Simulation summary

With r2SCAN+rVV10, we obtain for a neutral Te vacancy in LaAsTe [Pnma] (Te-rich) a formation energy of 3.2 eV.

Calculations on V_{Si}⁰ in MgAl2SiN4 [I-42m, tetragonal] (in the silicon-rich limit) with r²SCAN yield a formation energy of 11.6 eV.

With r²SCAN, we obtain for V_{Nb}⁰ in SrNb2O4 [Pbcm, orthorhombic] (4d site (0.16, 0.75, 0.25), under Nb-rich conditions) a formation energy of 3.7 eV.

With r²SCAN, we obtain for V_{N}⁰ in CaMg3SiN4 [I41/a, tetragonal] (16f (0.09, 0.42, 0.18), under nitrogen-rich growth conditions) a formation energy of 4.4 eV.

With r²SCAN, we obtain for V_{Ni}⁰ in Ni2In3 [P-3m1, trigonal] (in the nickel-rich limit) a formation energy of 0.6 eV.

With r²SCAN, we obtain for V_{Fe}⁰ in Fe5B2P [I4/mcm, tetragonal] (4c site (0, 0, 0), under Fe-rich conditions) a formation energy of 1.2 eV.

With r²SCAN, we obtain for V_{Ga}⁰ in LaPtGa [Pnma, orthorhombic] (in the gallium-rich limit) a formation energy of 1.6 eV.

With r²SCAN, we obtain for V_{Mg}⁰ in antifluorite Mg2Sn [Fm-3m, cubic] (in the magnesium-rich limit) a formation energy of 1.0 eV.

With r²SCAN, we obtain for V_{Zn}⁰ in wurtsalt ZnZrN2 (in the zinc-rich limit) a formation energy of 3.7 eV.

Calculations on a neutral Zr vacancy in ZrPtGa [P-62m] (Zr-rich) with r²SCAN (remark: Another defect let the crystal relax to a form that is 8 meV per atom lower, so the crystal may be unstable, though in a metal so small a gain may come from the sampling of k-points) yield a formation energy of 3.4 eV.

With r²SCAN, we obtain for V_{Co}⁰ in SrCo2As2 [I4/mmm, tetragonal] (in the cobalt-rich limit) a formation energy of 0.4 eV.

Calculations on V_{O}⁰ in monoclinic Y2WO6 (Wyckoff position 4g (0.35, 0.02, 0.07), O-rich limit) with r²SCAN yield a formation energy of 5.6 eV.

Calculations on V_{O}⁰ in Ba2NdCu3O6 [P4/mmm, tetragonal] (under O-rich conditions, 4i site with fractional coordinates 0, 0.5, 0.13) with r²SCAN yield a formation energy of 2.9 eV.

With r²SCAN, we obtain for V_{Ga}⁰ in GaNbO4 [C2/m, monoclinic] (in the gallium-rich limit) a formation energy of 9.6 eV.

With r²SCAN, we obtain for V_{O}⁰ in Cu3WO6 [Pa-3, cubic] (24d site (0.09, 0.72, 0.7), O-rich conditions) a formation energy of 3.0 eV.

With r²SCAN, we obtain for V_{Pd}⁰ in Pd2ZrGa [Fm-3m, cubic] (in the palladium-rich limit) (remark: Another defect let the crystal relax to a form that is 8 meV per atom lower, so the crystal may be unstable, though in a metal so small a gain may come from the sampling of k-points) a formation energy of 1.0 eV.

Calculations on V_{Si}⁰ in Y2Ni3Si5 [Ibam, orthorhombic] (Wyckoff position 8g (0, 0.24, 0.25), Si-rich limit) with r²SCAN yield a formation energy of 1.5 eV.

With r²SCAN, we obtain for V_{La}⁰ in La2Rh3Si5 [Ibam, orthorhombic] (in the lanthanum-rich limit) a formation energy of 4.8 eV.

Calculations on V_{Ca}⁰ in Ca3MoO6 [P21/c, monoclinic] (4e (0.23, 0.06, 0.74), Ca-rich environment) with r²SCAN yield a formation energy of 8.5 eV.

With r²SCAN, we obtain for V_{Sr}⁰ in beta-Sr2SiO4 (4e (0.31, 0.16, 0.08), Sr-rich environment) a formation energy of 9.2 eV.

Calculations on V_{Se}⁰ in tetradymite-type Bi2TeSe2 (in the selenium-rich limit) with r2SCAN+rVV10 yield a formation energy of 1.9 eV.

With r²SCAN, we obtain for V_{Y}⁰ in YPdSn [Pnma, orthorhombic] (in the yttrium-rich limit) a formation energy of 3.4 eV.

Calculations on V_{S}⁰ in δ-Y2S3 (2e (0.55, 0.25, 0.58), S-rich environment) with r²SCAN yield a formation energy of 4.2 eV.

With r²SCAN, we obtain for V_{O}⁰ in Ag6GeO4(SO4) [I41/amd, tetragonal] (Wyck. 16h, x/a = 0, y/b = 0.04, z/c = 0.82, O-rich chemical potentials) a formation energy of 1.9 eV.